Calculations on Sb₄Te₃ (R3̄m) with r2SCAN+rVV10, quasi-harmonic to first order yield an orientationally averaged coefficient of linear thermal expansion α at room temperature from r2SCAN with van der Waals interactions of 14.94 ppm/K, a linear thermal expansivity α averaged from 300 K to 1000 K using the r2SCAN meta-GGA of 14.9 ppm/K, a mode-averaged Grüneisen parameter at room temperature calculated with the r²SCAN functional of 1.09 and an αV BT (300 K, r²SCAN) of 1.38 MPa/K.